Simulation summary

Mo4Te5S3 in Cm, +1.5% shear strain between [001] and [010] / r2SCAN+rVV10 / calculated smallest direct gap: 1.088 eV
trigonal ordered Sc0.5In0.5N in P3m1, trigonal, uniaxial strain ε = -3.6% along [0001] / PBEsol / hole mass (harmonic mean over directions): 0.352 m_e
trigonal ZnBaO2 in P3121, trigonal, uniaxial strain ε = +1% along [0001] / rigid-ion Morse (force field) / energy relative to the unstrained cell: 0.323 meV/atom / uniaxial stress, positive in tension: 0.597 GPa
monoclinic TiSSe in Pc, monoclinic / LAK (remark: doubtful: it includes the strain energy of another functional's geometry) / formation energy: -1.2 eV/atom